Computed values

[RPBE] CeTh₃Fe₄Si₄ (P4mm), (001) surface plane: ΔE_ads of undissociated N₂ at the RPBE level = -0.26 eV
[r²SCAN] SrBi2O6 (P-31m): net magnetic moment μ = 0.0 μ_B/atom
[r²SCAN] Mg₄Ti₁₅ReN₂₀ (P2/m): volume per atom = 10 Å^3/atom
[r²SCAN+rVV10] TlIn₃(BO₃)₄ (R-3c): volume per atom = 11 Å^3/atom
[r²SCAN+rVV10] NaScTi₂Se₂S₄ (C2/m): net magnetic moment μ = 0.0 μ_B/atom
[r²SCAN] Sr3SnSeS3 (Cm), neutral Se vacancy, Se-rich: defect formation enthalpy ΔHf = 3.7 eV
[r²SCAN] Zr(CN₂)₂ (P4₂/mnm): formation energy from the elements = -0.6 eV atom⁻¹
[r²SCAN] HfTa₂P (Cmcm): calculated band gap = 0.0 eV
[r²SCAN+rVV10] MgSnN₂ (P-4m2): mass per unit volume = 5.15 g/cm3, signed distance to the hull of all other phases (positive above) = 29 meV per atom, cohesive energy Ec = 4.25 eV atom⁻¹
[r²SCAN] Tl₃Lu₂AlCl₁₈ (P2₁2₁2): volume per atom = 31 Å^3/atom
[RPBE] LaRu2ZnP (P4/nmm) (remark: −0.67 eV on another face): RPBE adsorption energy of N = -0.16 eV
[r²SCAN] LuSc₂WRu₄ (I4/mmm), (110) surface plane: E_surf = 2.2 J m⁻²
[r²SCAN] ScInAl₂O₆ (Pmc2₁), (211) surface plane: E_surf = 1.6 J m⁻²
[r²SCAN] Mg₂TaBO₆ (Pnma): bulk modulus = 169 GPa
[r²SCAN+rVV10] Al₁₉VTe₁₀S₂₀ (P1), (010) surface plane: E_surf = 0.6 J m⁻²
[r²SCAN] L12 Pt₃Ge (Pm-3m): net magnetic moment μ = 0.0 μ_B/atom
[r²SCAN] α-Th, (100) surface plane: E_vac − EF = 3.4 eV [experiment: Th (fcc (α-Th), Fm-3m): work function = 3.4 eV]
[r²SCAN] V₃B₄ (Immm): bulk modulus = 293 GPa
[r²SCAN] YMg₃BeB₂₇ (Cm): mass per unit volume = 2.94 g/cm3, signed distance to the hull of all other phases (positive above) = 39 meV per atom, cohesive energy Ec = 5.83 eV atom⁻¹
[r²SCAN+rVV10] TlTcO4 (I41/a): mass per unit volume = 5.90 g/cm3, signed distance to the hull of all other phases (positive above) = -107 meV per atom, cohesive energy Ec = 4.87 eV atom⁻¹
[r²SCAN+rVV10] Sr₂MgWO₆ (I4/m), (100) surface plane: E_vac − E_VBM = 6.0 eV
[r²SCAN] Ni3RhPt2 (P2/m): bulk modulus = 225 GPa
[GGA-PBEsol] Hf5Ge3B (P63/mcm), (11-20) surface: E_vac − EF = 4.4 eV
[r²SCAN] SnGe₂O₄ (Pbam): shear modulus G = 27 GPa, Young modulus = 72 GPa